Simulation summary

Formula, Symmetry, Case, Functional, Remark, Result, measured
Ba₆In₄AsP₇, "P1, #1", -, r2SCAN, -, enthalpy of formation -1.04 eV per atom, -
BaCaTiSnO₆, "F4̄3m, #216", -, WC, doubtful: it includes the strain energy of another functional's geometry, Ba₂TiSnO₆–Ca₂TiSnO₆ mixing energy (Fm3̄m endmembers as reference) 11.01 meV atom⁻¹, -
Cu₂MgGeSe₄, "I4̄, #82", -, PBEsol, without LO-TO splitting, highest optical phonon frequency at Γ 288 cm-1, -
LiRhSSe, R3m, -, PBEsol, -, enthalpy of formation -0.75 eV per atom, -
Nb₃Sb, "Pm3̄n, #223", at a pressure of 4 GPa, PET-OMAD-S (machine-learned potential), -, bulk modulus B 183 GPa, -
Pt₅RuGe₂Si, "Amm2, #38", -, PBEsol, -, Debye temperature (elastic) 247.8 K, -
LaTiAu₂Zn, "I4̄m2, #119", -, SevenNet-l3i5 (machine-learned potential), -, volume 21.5 Å³ per atom, -
Ge₆STe₅, "P3̄m1, #164", -, HSE06, -, calculated energy band gap 0.46 eV, -
HgZn₄Te₅, "I4̄m2, #119", at a pressure of 8 GPa, r2SCAN, -, volume 26.3 Å³ per atom, -
IrPt₃Si₈, "Pm3̄m, #221", -, HSE06, -, calculated energy band gap 0.00 eV, -
RbKCd₂P₂, "P3̄m1, #164", -, r2SCAN, -, enthalpy of formation -0.46 eV per atom, -
NbWV₂Ge₂, "P4mm, #99", -, HSE06, -, minimum optical phonon frequency ω_min at the Γ point (imaginary modes negative) 89.74 cm-1, -
CsCaBr₂Cl, "Cmmm, #65", -, MACE-MPA-0+D3(BJ) (machine-learned potential), -, volume 34.7 Å³ per atom, -
Sr4AsBiO, I4mm, -, HISS, -, calculated energy band gap 1.93 eV, -
CaCu2Si, R-3m, -, PET-MAD-S 1.6 (machine-learned potential), -, minimum optical phonon frequency ω_min at the Γ point (imaginary modes negative) 119.5 cm-1, -
In₂SnSe, "I4̄2d, #122", -, WC, doubtful: it includes the strain energy of another functional's geometry, enthalpy of formation -0.17 eV per atom, -
SrLaAuSTe2, Cmcm, +0.8% biaxial strain in the (001) plane, HISS, -, calculated energy band gap 1.71 eV, -
L12 NbRh₃, -, (111) plane strained biaxially by -2%, PET-OMat-S (machine-learned potential), -, minimum optical phonon frequency ω_min at the Γ point (imaginary modes negative) 143.2 cm-1, -
TaNb, "Fd3̄m, #227", -, HSE06, -, "C44 41.56 GPa; VRH Poisson's ratio 0.385; speed of sound (longitudinal, polycrystalline) 4.471 km s⁻¹; aggregate shear-wave velocity VS 1.932 km s⁻¹; Debye temperature (elastic) 247.8 K", "Nb0.5Ta0.5 (alloy, Im-3m): Debye temperature = 261 K"
Ga₅B₃N₆As₂, "P3m1, #156", -, MACE-MPA-0 (machine-learned potential), -, C11 119.6 GPa; C12 158.8 GPa; C13 14.37 GPa; C33 113.5 GPa; C44 17.02 GPa, -
hexagonal ZrO, -, applied [0001]–[11̄00] shear of +5.4%, PET-OMat-S (machine-learned potential), without LO-TO splitting, highest optical phonon frequency at Γ 555 cm-1, -
NbAl₅, "R3̄c, #167", -, r2SCAN, -, D(E) averaged from about 0.4 eV below to about 0.4 eV above EF 0.293 states/eV per atom, -
LuNi₄Al, "F4̄3m, #216", -, r2SCAN, -, total EPC strength λ 0.337; average distance an electron travels between collisions at room temperature 4.188 nm, -
TaNb₄, "I4/m, #87", -, BEEF-vdW, -, D(E) averaged from about 0.4 eV below to about 0.4 eV above EF 1.444 states/eV per atom, -